Simulation summary

Within r²SCAN+rVV10, a surface O atom (bonded to 2 Si; 1.1 Å below the surface's top heavy atom; one of 5 alike) of α-quartz SiO2(10-10) with 7.6 vicinal silanols per nm² is found to have a bonded O–Si distance of 1.61 Å.